DFT results

formula; space group; case; functional; remark; result
HZO; Pc, #7; Sb substitutional on Hf (SbHf), μ_tot(q = -3) = 0 μB, μ_tot(q = -4) = 1 μB, q = -4 in a metastable atomic configuration; r²SCAN; "one charge is never the lowest (negative U); the same atoms are lower as another defect; one charge would lose its carrier to a band; the host also self-traps holes; such values missed their lab check"; emission width at 0 K (hole capture at charge -4) 0.51 eV
monoclinic hafnium oxide; -; Zr–S defect pair (ZrHf–SO), S = 1/2 center of charge +1 and roughly C1 symmetry, on the O site coordinated by 3 Hf at 2.08 Å on average; r2SCAN on HSE06 geometries; this charge is never the stable one; "net spin on all the Hf atoms 0.00 electrons; net spin on all the O atoms 0.45 electrons; net spin on all the S atoms 0.53 electrons; net spin on all the Zr atoms 0.02 electrons"
zinc-blende CdS; F-43m; interstitial Pt, in the growth that favours it most, with chemical potentials relative to the elements of -0.14 eV for Pt; r2SCAN with HSE06 band edges; "a lower state may be missing; the defect may not keep this charge in a larger cell; an unsure finite-size correction; not checked against measurements"; formation energy with Fermi level at valence band top (charge +3) 1.11 eV
sinoite (disilicon dinitride oxide); -; P–F defect pair (PSi–FO), charge -1, spin 1/2, about C1 symmetry, nucleus: Si with 1 O at 1.62 Å, 3 N at 1.71 to 1.74 Å and 1 P at 2.49 Å, 2.49 Å from the atom with the most spin; HSE06; this charge is never the stable one; "net spin on the atom (in its Voronoi cell) 0.088 electrons; net p spin on the atom (in its PAW sphere) 0.015 electrons; net d spin on the atom (in its PAW sphere) 0.020 electrons"
bare Mo(110); -; "Cl atom (in Cl4Ta; bonded to Ta, and to 2 Mo of the surface; one of 2 alike) of the adsorbed product of the step TaCl5 → TaCl4* + Cl*, coverage 0.89 per nm²"; PBEsol ΔSCF on r2SCAN+rVV10 geometries; "not checked against measurements; the product may have lower forms"; core-level Cl 2p3/2 binding-energy shift (relative to Cl bonded to Ta in gaseous TaCl5, a mean over 5 such atoms, after adding the adsorbate-free surface's work function) -1.96 eV
bixbyite indium oxide; Ia-3, #206; Br substitutional on O (BrO), total magnetic moment 0 μB for q = +3 and 1 μB for q = +2; DD-r2SCAN; the host itself traps this carrier about as well; "transition level above valence band (+3/+2) 0.61 eV; transition level below conduction band (+3/+2) 2.91 eV"
surface step H2O* + O* → 2 OH* on the Rh(111) surface at a preadsorbed O coverage of 11.9 nm⁻²; -; 1.01 nm² surface supercell; rev-vdW-DF2; the layer rearranges into a higher form than its reference, and a lower one may exist; "O-H distance in the transition state (breaking bond) 1.22 Å; H-O distance in the transition state (forming bond) 1.21 Å; magnitude of the transition state's imaginary frequency (rigid slab) 803 cm-1; net Bader charge on the adsorbate in the transition state -0.66 e; zero-point correction to the forward barrier -0.11 eV"
amorphous mixed oxide of indium, gallium and zinc in the atomic proportions 1:4:1; -; "O atom (bonded to 1 In and 2 Ga; 3.35 Å from the defect) at interstitial H (charge +1; as a hydroxyl; nearest metals Ga at 2.3 Å, In at 2.8 Å, Ga at 3.0 Å, Zn at 3.1 Å and Ga at 3.2 Å)"; LAK on r2SCAN geometries; "such values missed their lab check; a learned potential made the glass; includes a lasting rearrangement of the glass"; quadrupole coupling C_Q of ¹⁷O 4.92 MHz